First-principles data

DFT-r2SCAN predicts that a defect pair of a boron-for-magnesium substitution and a fluorine-for-oxygen substitution in magnesium oxide (charge 0, Cs symmetry) has an average distance between the defect B atom and 2 neighboring O atoms of 1.466 Å, a minimum F-Mg bond distance at the defect site of 1.852 Å and a net spin magnetic moment of 0 Bohr magnetons.